DFT results

1. gaseous LaCl⁻, anion of: lanthanum monochloride: ωB97M-V//ωB97X-D3(BJ) ground-state spin multiplicity 2
2. H-terminated Si(001)-(2×1) apart from the reaction site, with one subsurface C atom directly below the reaction site, reaction Cl* + H* → HCl(g) (recombinative desorption) at the two atoms of one dimer (Si-Cl and Si-H), 2.36 nm² cell: RPBE//r²SCAN+rVV10 (remark: not checked against measurements) reaction energy (to the separated products) 2.49 eV, reaction energy (to the adsorbed products, before desorption) 2.43 eV, desorption energy of the gaseous product 0.06 eV
3. OH-terminated amorphous HfO2 (6.7 OH nm⁻²), HfI4 adsorbed on a full inhibitor layer of acetylacetone (enol) (bound by Hacac + OH* → C5H7O2* + H2O; 3.3 per nm²), 1.19 nm² cell: ωB97M-V//r²SCAN+rVV10 (remark: not checked against measurements; one patch of a glass that a learned potential made; the adsorbed precursor has a lower state, perhaps behind a barrier) molecular adsorption energy (negative if bound) -0.67 eV
4. α-Al2O3 [R-3c], C on Al's site next to Zr on Al's site, charge +2, C3 symmetry, local vibrational mode: the 2nd highest of 2, mostly of atoms other than the defect's C: r2SCAN (remark: its lab check passed, but had no case like this) harmonic wavenumber 1048 cm-1
5. gas-phase dissociative electron attachment e⁻ + IrCp(NMe3) → Ir(NMe3) + Cp⁻: B2GP-PLYP-D3(BJ)//ωB97X-D3(BJ) (remark: not checked against measurements; spin-contaminated) thermochemical threshold energy at 0 K 1.81 eV
6. H2O···Si(O)(OSiH3)2 reactant complex on the gas-phase reaction path to Si(OH)2(OSiH3)2, singlet; second reactant: a molecular model of a silanone, which is an Si=O; surface modeled: silica: r²SCAN-D4//ωB97X-D3(BJ) (remark: not checked against measurements) enthalpy at 298 K relative to the separated reactants -90.1 kJ/mol
7. one Fe adatom on free-standing graphene with an alternating N,O rim-substituted divacancy (4 substituted sites): RPBE on r²SCAN+rVV10 geometries (remark: the same calculation in r2SCAN+rVV10 missed its lab check) binding energy (at its deepest site, against the free atom, positive if bound) 2.74 eV, energy relative to an adatom on the pristine sheet (at its deepest site) -2.76 eV
8. Ru(PhEt)(chd) adsorbed on Ru(0001) precovered with 5.0 H per nm², 1.59 nm² cell, PhEt: ethylbenzene, chd: 1,3-cyclohexadiene: rev-vdW-DF2 (remark: this method missed its lab check on clean surfaces; the search may have missed a lower arrangement of the layer) adsorption energy (negative if bound) -1.87 eV, change in adsorption energy from the clean surface (positive if weaker) 0.07 eV
9. InGaZnO4 [P2/m], Al on Ga's site next to interstitial H, Ga and Zn ordered in rows, charge +1, C1 but nearly Cs symmetry, atom: the defect's H, with 1 O as neighbours: r2SCAN single-atom (Einstein) wavenumber (stiffest axis, with all other atoms held) 3567 cm-1, single-atom (Einstein) wavenumber (middle axis, with all other atoms held) 820 cm-1, single-atom (Einstein) wavenumber (softest axis, with all other atoms held) 659 cm-1
10. CH3CH2CH3* → CH3CH2CH2* + H* step on the Si-terminated RhSi(011) slab (MnP prototype, axes b < a < c): rev-vdW-DF2 C-H distance in the transition state (breaking bond) 1.49 Å, magnitude of the transition state's imaginary frequency (rigid slab) 1140 cm-1, net Bader charge on the adsorbate in the transition state -0.32 e, zero-point correction to the forward barrier -0.14 eV
11. Ru at the Σ3 (111)[1-10] symmetric tilt grain boundary in bcc Mo, substituting for Mo, 2.91 solute atoms per nm²: r²SCAN + Landauer transport (remark: this method missed its lab check on pure metals' clean boundaries; may not be converged) specific resistance added to the clean boundary's 0.15 fΩ m², specific resistance 0.936 fΩ m², mean electron reflection probability 53.1 %, Landauer conductance per area 0.5674 ×10¹⁵ S/m²
12. isolated Al adatom at an Si-alloyed B-type step edge on Al(111) (Si in alternate edge sites): transition-state theory on r²SCAN+rVV10 (remark: this method missed its lab check on barriers; the added element's arrangement is assumed; only a scale, as the barrier is under 3 kT) rate per path of hopping on the terrace (250 °C) 2.6e+11 s⁻¹, rate per path of hopping on the terrace (400 °C) 4.8e+11 s⁻¹